PBE0 run on Sc₃GaO₆ (R3), under 4 GPa pressure finished: theoretical minimum vertical band gap = 7.285 eV